{"formula": "Pt₆TiV₃Te₃Se₉S₈", "sg": "No. 143", "xc": "r²SCAN", "remark": "the magnetic order is undecided", "largest atomic moment [μB]": 1.09, "magnetisation [T]": 0.05, "size of the spin polarisation at Fermi level [%]": 51, "lead of parallel spins over the best other order [meV per magnetic atom]": 0.0}
{"formula": "Co₂₄Pt₅", "sg": "No. 217", "xc": "r²SCAN", "largest atomic moment [μB]": 2.02, "magnetisation [T]": 1.61, "size of the spin polarisation at Fermi level [%]": 71, "lead of parallel spins over the best other order [meV per magnetic atom]": 191}
{"formula": "Sc₆N", "sg": "No. 162", "xc": "r²SCAN", "largest atomic moment [μB]": 0.25, "magnetisation [T]": 0.00, "size of the spin polarisation at Fermi level [%]": 0.00, "lead of parallel spins over the best other order [meV per magnetic atom]": -5.8}
{"formula": "Y₂Fe₃Si₅", "sg": "No. 128", "xc": "r²SCAN", "largest atomic moment [μB]": 0.92, "magnetisation [T]": 0.00, "size of the spin polarisation at Fermi level [%]": 0.00, "lead of parallel spins over the best other order [meV per magnetic atom]": -12}